First-principles data

[r2SCAN+D3(BJ)] ZrTiSe2H2Br2 in R3m, -0.75% biaxial strain in the (0001) plane: calculated band gap = 1.38 eV
[AM05] ZrTaNb6 in Amm2, +3.6% shear strain between [001] and [010]: calculated band gap = 0.00 eV
[GFN1-xTB (tight binding)] 2H-WSe2, +3.38% shear strain between [11-20] and [1-100]: calculated band gap = 1.35 eV; vs expt.: unstrained WSe2 (P63/mmc): band gap 1.2 eV (indirect)
[HSE] SrGeS3 in Pm-3m: calculated band gap = 0.00 eV
[HSE] La3Cu3Bi4 in I-43d, -1% uniaxial strain along [110]: calculated band gap = 0.51 eV
[HSE06+D3] CF4 phase II, at 8 GPa: calculated band gap = 12.97 eV
[HSE] KTaO3 in Pm-3m, started as Pm-3m: calculated band gap = 3.46 eV; vs expt.: band gap 3.5 eV (n-type)
[HSE06+D3(BJ)] SbS2 in C2/m: calculated band gap = 1.71 eV
[MS-B86bl] Nb7Co6 in R-3m, +2% uniaxial strain along [1-100]: calculated band gap = 0.00 eV
[DD-RSH-CAM] CClP in I4mm: calculated band gap = 6.57 eV
[HSE] In2Ga2ZnCuO8 in Pm, +2% uniaxial strain along [010], other dimensions held: calculated band gap = 1.89 eV
[HSE] Cs2KSbF6 in Fm-3m: calculated band gap = 5.36 eV
[PBEsol+DMFT] CrTi5MoN7 in R3m, on the lattice of CrTi5HfN7: calculated band gap = 0.00 eV
[GW (G0W0@r2SCAN)] LiAg2PSe4 in I-4, on the lattice of LiAg2SbSe4: calculated band gap = 1.84 eV
[r²SCAN] ScRh in P4/mmm: calculated band gap = 0.00 eV; vs expt.: ScRh (CsCl type, Pm-3m): band gap 0 eV (a metal, no gap)
[HSE] TaCo in Pmma, on the lattice of TaIr: calculated band gap = 0.00 eV